First-principles data

r2SCAN+SOC run on S6Sb3Sc [P21/m] (remark: The undoped crystal's own electrons and holes change the coefficient by 10 μV/K or more up to 10¹⁸ per cm³ at 900 K, and the second set's often at heavier doping and lower temperature too. Those values hang on the gap, and on giving electrons and holes the same relaxation time. r2SCAN usually makes a gap too narrow. HSE06 gives these bands a gap of 1.38 eV) finished: intrinsic electrical conductivity divided by the relaxation time at 600 K = 0.00054 ×10¹⁸ per Ω m s, intrinsic electrical conductivity divided by the relaxation time at 900 K = 0.019 ×10¹⁸ per Ω m s
r2SCAN+SOC run on Ag2S2Se2SnSr [C2] (remark: The undoped crystal's own electrons and holes change the coefficient by 10 μV/K or more up to 10¹⁸ per cm³ at 600 K and up to 10¹⁹ at 900 K, and the second set's often at heavier doping and lower temperature too. Those values hang on the gap, and on giving electrons and holes the same relaxation time. r2SCAN usually makes a gap too narrow. HSE06 gives these bands a gap of 0.83 eV) finished: relaxation-time-normalized electrical conductivity of the undoped crystal along its most conductive axis at 300 K = 0.0010 ×10¹⁸ per Ω m s, relaxation-time-normalized electrical conductivity of the undoped crystal along its most conductive axis at 600 K = 0.099 ×10¹⁸ per Ω m s, relaxation-time-normalized electrical conductivity of the undoped crystal along its most conductive axis at 900 K = 0.57 ×10¹⁸ per Ω m s, undoped σ/τ along the second-best conducting axis at 300 K = 0.00082 ×10¹⁸ per Ω m s, undoped σ/τ along the second-best conducting axis at 600 K = 0.078 ×10¹⁸ per Ω m s, undoped σ/τ along the second-best conducting axis at 900 K = 0.45 ×10¹⁸ per Ω m s
HSE06+SOC run on silver(I) phosphate [C2/c] finished: relaxation-time-normalized electrical conductivity of the undoped crystal along its most conductive axis at 900 K = 0.00019 ×10¹⁸ per Ω m s, undoped σ/τ along the second-best conducting axis at 900 K = 0.00013 ×10¹⁸ per Ω m s, σ/τ (no doping, third principal direction, T = 900 K) = 9.1e-05 ×10¹⁸ per Ω m s
HSE06+SOC run on Ba2S2SnTe2 [P21/m] finished: intrinsic electrical conductivity divided by the relaxation time at 600 K = 1.3e-05 ×10¹⁸ per Ω m s, intrinsic electrical conductivity divided by the relaxation time at 900 K = 0.0016 ×10¹⁸ per Ω m s
HSE06+SOC run on Bi3ScS6 [P21/m] finished: intrinsic electrical conductivity divided by the relaxation time at 600 K = 0.00013 ×10¹⁸ per Ω m s, intrinsic electrical conductivity divided by the relaxation time at 900 K = 0.0069 ×10¹⁸ per Ω m s
HSE06+SOC run on tetragonal TlInSe2 [I4/mcm] finished: undoped conductivity σ along lattice vector a divided by scattering time τ at 600 K = 0.00064 ×10¹⁸ per Ω m s, undoped conductivity σ along lattice vector a divided by scattering time τ at 900 K = 0.020 ×10¹⁸ per Ω m s, undoped electrical conductivity over relaxation time along the c axis at 600 K = 0.00047 ×10¹⁸ per Ω m s, undoped electrical conductivity over relaxation time along the c axis at 900 K = 0.017 ×10¹⁸ per Ω m s
HSE06+SOC run on CuBe2GaTe4 [I-42m] finished: undoped conductivity σ along lattice vector a divided by scattering time τ at 900 K = 0.00067 ×10¹⁸ per Ω m s, undoped electrical conductivity over relaxation time along the c axis at 900 K = 0.00070 ×10¹⁸ per Ω m s
r2SCAN+SOC run on Nb2Ru3Sn2 [R3m] (remark: The undoped crystal's own electrons and holes change the coefficient by 10 μV/K or more up to 10¹⁸ per cm³ at 300 K, up to 10¹⁹ at 600 K and up to 10²⁰ at 900 K, and the second set's often at heavier doping and lower temperature too. Those values, of which some even have their sign reversed, hang on the gap, and on giving electrons and holes the same relaxation time. HSE06 gives these bands a gap of 0.69 eV) finished: intrinsic electrical conductivity divided by the relaxation time at 300 K = 0.017 ×10¹⁸ per Ω m s, intrinsic electrical conductivity divided by the relaxation time at 600 K = 0.66 ×10¹⁸ per Ω m s, intrinsic electrical conductivity divided by the relaxation time at 900 K = 2.7 ×10¹⁸ per Ω m s
HSE06+SOC run on Ag2In2S5Zn [Cm] finished: intrinsic electrical conductivity divided by the relaxation time at 900 K = 0.0026 ×10¹⁸ per Ω m s
r2SCAN+SOC run on 3R-molybdenum(IV) sulfide (remark: The undoped crystal's own electrons and holes change the coefficient by 10 μV/K or more up to 10¹⁸ per cm³ at 900 K, and the second set's often at heavier doping and lower temperature too. Those values hang on the gap, and on giving electrons and holes the same relaxation time. r2SCAN usually makes a gap too narrow. HSE06 gives these bands a gap of 1.41 eV) finished: undoped conductivity σ along lattice vector a divided by scattering time τ at 600 K = 0.00068 ×10¹⁸ per Ω m s, undoped conductivity σ along lattice vector a divided by scattering time τ at 900 K = 0.031 ×10¹⁸ per Ω m s, undoped electrical conductivity over relaxation time along the c axis at 600 K = 0.00040 ×10¹⁸ per Ω m s, undoped electrical conductivity over relaxation time along the c axis at 900 K = 0.020 ×10¹⁸ per Ω m s
HSE06+SOC run on Ba2Bi2O2Se3 [C2/m] finished: relaxation-time-normalized electrical conductivity of the undoped crystal along its most conductive axis at 900 K = 0.0037 ×10¹⁸ per Ω m s, undoped σ/τ along the second-best conducting axis at 900 K = 0.0014 ×10¹⁸ per Ω m s, σ/τ (no doping, third principal direction, T = 900 K) = 0.00039 ×10¹⁸ per Ω m s
HSE06+SOC run on BiNSr3 [Pm-3m] finished: intrinsic electrical conductivity divided by the relaxation time at 300 K = 1.8e-05 ×10¹⁸ per Ω m s, intrinsic electrical conductivity divided by the relaxation time at 600 K = 0.013 ×10¹⁸ per Ω m s, intrinsic electrical conductivity divided by the relaxation time at 900 K = 0.16 ×10¹⁸ per Ω m s